DFT results

[GGA-PBEsol] rhombohedral YScGa2O6 (R3) (remark: doubtful): hole effective mass m_h* harmonically averaged over directions = 2.128 m₀
[MACE-MPA-0 (machine-learned potential)] anatase-type ZrO2 (I41/amd), (110) face, 7.1 Å film: surface energy γ = 1.45 J m⁻² [measured: ZrO2 (monoclinic, P21/c): mean surface energy = 3.4 J/m² (surface enthalpy, anhydrous surface, averaged over facets, calorimetry on nanoparticles)]
[SevenNet-l3i5+D3(BJ) (machine-learned potential)] BiSb3O4Br4 (I4mm): heat of formation = -1.24 eV per atom
[GGA-PBEsol] tetragonal SnS2 (I-42d), (110) face, 6.1 Å film: E_vac − E_VBM = 6.47 eV [measured: SnS2 (P-3m1): ionisation energy = 6.44 eV (single crystal, 300 K, slight surface contamination, possible band bending, XPS)]
[GGA-PBEsol] δ′-Ti2N, (100) face, 4.1 Å film: workfunction = 3.40 eV
[PBE+D3(BJ)] cubic BAs (F-43m), (110) face, 16.9 Å film (remark: doubtful: it includes the strain energy of another functional's geometry): surface energy γ = 1.90 J m⁻²
[GGA-PBEsol] Ca4In4SbAs3 (R3m), neutral Sb-on-Ca antisite (site 1 of 2), 24-atom cell, from the pure elements: defect formation enthalpy ΔH_f = 2.53 eV
[DFT-LDA] Pd (Fm-3m) (remark: doubtful): density of electronic states g(E) within roughly 0.4 eV on either side of the Fermi level = 1.576 states/eV per atom